crystal	space group	case	method	result
WPd4	I4/m, no. 87	-	DFT-r2SCAN	volume 14.8 Å³ per atom
W3Mo5	P4mm, no. 99	-	PET-MAD-S 1.6 (machine-learned potential)	bulk modulus 202 GPa
Se5S3	P1, no. 1	at 2 GPa	HSE06+D3	volume 25.4 Å³ per atom
Ba2Zn4AlGaPb2	Amm2, no. 38	-	BEEF-vdW	formation energy -0.28 eV per atom